{"compound": "hydrogen-terminated Si(001) 2×1 surface", "system": "band of the Si-H stretch of SiH bonded to B and two Si (one mode per cell) at the reacting site after the step BH3(g) + H* → BH2* + H2(g) (at a surface Si atom), cell area 2.4 nm²", "method": "r2SCAN+rVV10", "remark": "the product may have lower forms", "mean internuclear distance r of the bonds taking part in the stretch [angstrom]": 1.499, "Cartesian spring constant between the bonded atoms along the internuclear axis [eV/Å²]": 15.4}
{"compound": "amorphous SiO₂ with 4.1 OH/nm²", "system": "band of the antisymmetric C-H stretch of CH3 bonded to N (4 modes per cell) at the reacting site after the step O-H* + O-Hf(NEtMe)3* → (O)2Hf(NEtMe)2* + HNEtMe (earlier: Hf(NEtMe)4 binds at O-H and loses NEtMe as HNEtMe), cell area 1.5 nm²", "method": "rev-vdW-DF2", "remark": "one small patch, and a learned potential made the glass; the product may have lower forms", "mean internuclear distance r of the bonds taking part in the stretch [angstrom]": 1.107}
{"compound": "β-Si₃N₄(0001) with NH₂ and NH coverages of 6.0 and 6.0 nm⁻²", "system": "band of the symmetric N-H stretch of NH2 bonded to Si (2 modes per cell) at the reacting site after the step N-H* + Hf(NEtMe)4 → N-Hf(NEtMe)3* + HNEtMe, cell area 1.5 nm²", "method": "rev-vdW-DF2", "remark": "the product may have lower forms", "mean internuclear distance r of the bonds taking part in the stretch [angstrom]": 1.022}